DFT results

Q: What does RPBE//rev-vdW-DF2 give for SiCH₃(ads) → CH₃(ads) + Si(ads) on Al/Cu-terminated η2-CuAl(001) in the b < c < a axis setting (remark: not checked against measurements)?
A: The energy of reaction with all species adsorbed separately is -0.07 eV.

Task: estimate the rev-vdW-DF2 result for the reaction HCOOH* → HCO* + OH* on Ru(101̄5) precovered with 1.2 chd per nm² (1.69 nm² cell, chd: 1,3-cyclohexadiene) (remark: not checked against measurements).
Answer: energy of reaction with all species adsorbed separately -0.83 eV

Q: What does optB88-vdW//rev-vdW-DF2 give for the reaction CH3CHCH3* → CH3CCH3* + H* on Al/Cu-terminated θ-CuAl2(101) (remark: not checked against measurements)?
A: The energy of reaction with all species adsorbed separately is 0.66 eV.

Task: estimate the rev-vdW-DF2 result for Mo(NH₃)P(PF₃)₄* dissociation to Mo(NH₃)P(PF₃)₃* + PF₃* on β-Mo₂N(001) (Mo/N termination) (remark: this method puts whole depositions too far uphill).
Answer: energy of reaction with all species adsorbed separately -0.89 eV

Task: estimate the r2SCAN+rVV10//rev-vdW-DF2 result for the dissociation of adsorbed N₂O into adsorbed N₂ and O on Pt(111) (remark: not checked against measurements).
Answer: energy of reaction with all species adsorbed separately -2.05 eV

Task: estimate the rev-vdW-DF2 result for the reaction Ru(CH2C(CH)CH2)* → Ru* + CH2C(CH)CH2* on Al/Ru-terminated RuAl(110) (remark: this method puts whole depositions too far uphill).
Answer: energy of reaction with all species adsorbed separately 0.56 eV

Q: What does RPBE//rev-vdW-DF2 give for the decomposition SiBr₃CH₃* → SiBr₃* + CH₃* on Si/Ti-terminated C54-structured TiSi₂(131) (axes a < b < c) (remark: not checked against measurements)?
A: The energy of reaction with all species adsorbed separately is -0.80 eV.

Task: estimate the optB88-vdW//rev-vdW-DF2 result for the reaction Ir(hfac)(CO)* → Ir(hfac)* + CO* on Ir(100) (hfac: hexafluoroacetylacetonate) (remark: this method puts whole depositions too far uphill; a bond is so stretched that an adsorbate may be little more than its pieces).
Answer: energy of reaction with all species adsorbed separately 0.02 eV

Q: What does rev-vdW-DF2 give for the reaction N2H4* → 2 NH2* on Rh(111) precovered with 1.3 hfac per nm² (1.57 nm² cell, hfac: hexafluoroacetylacetonate) (remark: not checked against measurements)?
A: The energy of reaction with all species adsorbed separately is -1.17 eV.

Task: estimate the RPBE//r2SCAN+rVV10 result for the reaction O-H* + O-Ta(NtBu)(NMe2)2* → (O)2Ta(NtBu)(NMe2)* + HNMe2 (later ligand exchange; following O-H* + Ta(NtBu)(NMe2)3 → O-Ta(NtBu)(NMe2)2* + HNMe2; the grafted Ta is bonded to one O of the surface) on amorphous SiO2 with 4.1 OH per nm² (1.45 nm² cell) (remark: not checked against measurements; one patch of a glass that a learned potential made).
Answer: ΔE_rxn to the separated products at the best site found -0.25 eV

Q: What does r2SCAN on r2SCAN+rVV10 geometries give for the reaction B-C + HBr → B-Br + H-C of one molecule with one B-C bond in amorphous SiBCN containing 8 atomic percent hydrogen (modeled as Si₂₈B₂₄N₅₄C₈H₁₀) (one reaction site chosen for its low-lying saddle point, scissile bond 1.63 Å, target B with a first shell of 2 N and 1 C, leaving C with 3 B and 1 Si at 99°, 117° and 120° to the scissile bond) (remark: the same calculation in r2SCAN+rVV10 missed its lab check on reaction energies; the glass is a bond-switching model; this glass's gap and easiest reactions may be those of defects; the molecule splits at another bond first)?
A: The reaction energy relative to the gas-phase molecule and the pristine glass (negative = exothermic) is 1.39 eV.

Q: What does r2SCAN+rVV10//rev-vdW-DF2 give for the reaction Ti(CH3)(NH2)Cp2* + H* → Ti(NH2)Cp2* + CH4* on N/Ti-terminated TiN(100) (remark: this method puts whole depositions too far uphill)?
A: The energy of reaction with all species adsorbed separately is -1.61 eV.

Q: What does r2SCAN+rVV10//rev-vdW-DF2 give for CHCHCHCCH(ads) → CHCHCH(ads) + CHC(ads) on NiAl(100) with Al termination (remark: not checked against measurements)?
A: The energy of reaction with all species adsorbed separately is -0.28 eV.

Q: What does rev-vdW-DF2 give for the reaction SiClF3* → SiClF2* + F* on Co/Si-terminated CoSi2(110) (remark: not checked against measurements)?
A: The energy of reaction with all species adsorbed separately is -0.48 eV.

Task: estimate the HSE06-D3(BJ)//r2SCAN+rVV10 result for the etch step H(g) → H (on the site's neighbour Ge), with the surface's Ge-Ge parted (the first reaction of H• near the Ge-Ge back bond of (*Ge)3GeF) on Ge(111), with one F on each top Ge atom (1.25 nm² cell) (remark: not checked against measurements; a state is metallic, and so sensitive to the k-mesh; a structure isn't fully relaxed; its electronic state is in doubt).
Answer: relative energy of the product (separated reactants = 0) -0.62 eV

Task: estimate the rev-vdW-DF2 result for hydrogen transfer to the surface (N(CH₃)₂* → CH₃NCH₂* + H*) on Si-terminated NbSi₂(101̄2) with an initial Si adatom density of 13.7 nm⁻² (in-plane cell area 1.53 nm²) (remark: not checked against measurements; the surface itself rearranges; the layer rearranges into a higher form than its reference, and a lower one may exist; the layer rearranges into a lower form than its reference; the layer has a lower arrangement that the search missed).
Answer: energy of reaction with all species adsorbed separately -0.08 eV

Task: estimate the r2SCAN+rVV10//rev-vdW-DF2 result for the reaction SiH3CH3* → CH3* + SiH3* on Si-terminated tetragonal MoSi2(112) precovered with 6.5 CH3 per nm² (in-plane cell area 1.24 nm²) (remark: not checked against measurements; the surface itself rearranges; the layer rearranges into a lower form than its reference; the layer rearranges into a higher form than its reference, and a lower one may exist; the layer has a lower arrangement that the search missed; may include a further rebuilding of the surface).
Answer: energy of reaction with all species adsorbed separately 0.68 eV

Task: estimate the optB88-vdW//rev-vdW-DF2 result for the reaction CH3Cl* → CH3* + Cl* on Al-terminated D023-ZrAl3(110) (remark: not checked against measurements).
Answer: energy of reaction with all species adsorbed separately -2.09 eV

Q: What does r2SCAN+rVV10 give for the reaction Si-Si + HCl → Si-Cl + H-Si of one molecule with one Si-Si bond in Si₄₄O₆₆ model of amorphous SiOₓ with x = 1.5 (lowest among the bonds of this kind examined) (remark: this method missed its lab check on reaction energies; the glass is a bond-switching model)?
A: The reaction energy relative to the gas-phase molecule and the pristine glass (negative = exothermic) is -1.16 eV.

Q: What does r2SCAN+rVV10 give for the reaction Si-H + HBr → Si-Br + H2 of one molecule with one Si-H bond in hydrogenated amorphous silicon carbide (a-SiC:H, 42 at.% H, Si₄₀C₄₄H₆₀ cell) (representative 1.48 Å bond, attacked Si with 1 H, 1 C and 2 Si neighbours, leaving H with 1 Si neighbours) (remark: this method missed its lab check on reaction energies; the glass is a bond-switching model; includes a lasting rearrangement of the glass)?
A: The reaction energy (relative to the gas-phase molecule and pristine glass, by-product in the gas phase, negative if exothermic) is 0.02 eV.

Q: What does HSE06-D3(BJ)//r2SCAN+rVV10 give for the reaction Ga(CH3)2* → GaCH3* + CH3* (decomposition of an adsorbed fragment; the group's CH3 moves to a surface In atom that is bonded to its site, and its Ga atom bonds to a surface P atom that is two bonds from its site) at two bonded surface atoms (In-CH3 and P-Ga(CH3)2) on otherwise clean InP(110) surface (A = 1.47 nm² per surface cell) (remark: not checked against measurements)?
A: The reaction energy is 0.37 eV and the ΔE_r (product at best site found) is 0.20 eV.

Task: estimate the HSE06-D3(BJ)//r2SCAN+rVV10 with a ωB97M-V cluster correction result for the etch step (*Si)2(*SiCl)GeCl + H(g) → (*Si)(*SiCl)GeHCl + *Si• (H• breaking the Ge-Si back bond, from the Ge side) on (2×1)-reconstructed Si₀.₅Ge₀.₅(100) surface with each dimer atom terminated by one chlorine atom (pre-reaction Ge–Cl 2.16 Å, Ge–Si 2.40/2.41/2.46 Å at the reacting Ge, 2.41 Å bond cleaved, 1.22 nm² in-plane cell) (remark: not checked against measurements; one random arrangement of the alloy).
Answer: relative energy of the product (separated reactants = 0) -0.77 eV

Task: estimate the rev-vdW-DF2 result for the reaction Mo((CH3)3CN)2(CH3NCH2)(N(CH3)2)* → Mo((CH3)3CN)2(N(CH3)2)* + CH3NCH2* on Si-terminated Mo5Si3(110) (remark: this method puts whole depositions too far uphill).
Answer: energy of reaction with all species adsorbed separately -1.60 eV

Q: What does optB88-vdW//rev-vdW-DF2 give for scission of surface-bound Hf(NH₃)Br₂ into surface-bound HfBr₂ and NH₃ on the Hf/N termination of HfN(100) (remark: this method puts whole depositions too far uphill)?
A: The energy of reaction with all species adsorbed separately is -0.09 eV.

Task: estimate the r2SCAN+rVV10 result for the etch step (*Si)2CF2 + F(g) → (*Si)CF3 + *Si• (F• breaking the C-Si back bond, from the C side; once the site has reacted with 1 F2; C in place of the reacting Si atom) on Si(100)-(2×1):F with one F on each dimer atom (surface area of 1.18 nm² per cell) (remark: not checked against measurements; its electronic state is in doubt).
Answer: energy of reaction, separated reactants to product -2.79 eV

Task: estimate the r2SCAN on r2SCAN+rVV10 geometries result for the reaction W-O + NH3 → W-NH2 + H-O of one molecule with one W-O bond in WO₃ in non-crystalline form (lowest among the bonds of this kind examined) (remark: the same calculation in r2SCAN+rVV10 missed its lab check on reaction energies; a learned potential made the glass; its cells are open ones, with large voids; the search is unsure in glasses with a metal).
Answer: reaction energy relative to the gas-phase molecule and the pristine glass (negative = exothermic) -0.54 eV

Task: estimate the optB88-vdW//rev-vdW-DF2 result for the reaction SiI* + H* → HI* + Si* on Si-terminated HfSi(210) (axes b < c < a) (remark: not checked against measurements).
Answer: energy of reaction with all species adsorbed separately 1.01 eV

Task: estimate the r2SCAN+rVV10 result for the reaction La-O + HBr → La-Br + H-O of one molecule with one La-O bond in La₂Si₂O₇ in non-crystalline form (one bond selected for low product energy, r = 2.64 Å, CN(attacked La) = 9 O, CN(leaving O) = 3 La, angles to the bond at the leaving atom 95° and 138°) (remark: this method missed its lab check on reaction energies; a learned potential made the glass; other bonds change too; the search is unsure in glasses with a metal; the molecule falls apart with no barrier; the attacked bond doesn't fully break).
Answer: reaction energy relative to the gas-phase molecule and the pristine glass (negative = exothermic) -1.97 eV

Task: estimate the r2SCAN+rVV10//rev-vdW-DF2 result for the elementary step Al(N(CH₃)₂)F* → N(CH₃)₂* + AlF* on Ni₂Al₃(101̄1) (Al termination) (remark: this method puts whole depositions too far uphill).
Answer: energy of reaction with all species adsorbed separately -0.11 eV

Task: estimate the r2SCAN+rVV10//rev-vdW-DF2 result for the reaction ZrCp2Cl2* + SiH3* → ZrCp2Cl* + SiH3Cl* on Si-terminated ZrSi2(021) (axes c < a < b) (remark: this method puts whole depositions too far uphill).
Answer: energy of reaction with all species adsorbed separately 1.29 eV

Q: What does optB88-vdW//rev-vdW-DF2 give for the reaction SiH3CH3* → CH3* + SiH3* on Si-terminated tetragonal WSi2(112) precovered with 4.8 CH3 per nm² (in-plane cell area 1.24 nm²) (remark: not checked against measurements)?
A: The energy of reaction with all species adsorbed separately is 0.82 eV.

Q: What does HSE06-D3(BJ)//r2SCAN+rVV10 give for the etch step (*N)Si(OH)3 + H2O(g) → *NH + Si(OH)4(g) (H2O breaking the last Si-N back bond, with a neighbouring group of the surface as the proton's relay; once the site has reacted with 2 H2O) on Si₃N₄ (amorphous, surface NH₂: 4.3 nm⁻², surface NH: 4.3 nm⁻²) (initial coordination shell of the reacting Si: 3 O at 1.63, 1.64 and 1.64 Å plus 1 N at 1.71 Å, scissile bond 1.71 Å, supercell area 1.16 nm²) (remark: not checked against measurements; its edge-sharing tetrahedra may be unusually reactive; one patch of a glass that a learned potential made; one site of one small amorphous model; the surface is metastable, as it has a lower form)?
A: The E(separated products) − E(separated reactants) is 0.91 eV and the reaction energy from separated reactants to adsorbed products is -0.30 eV.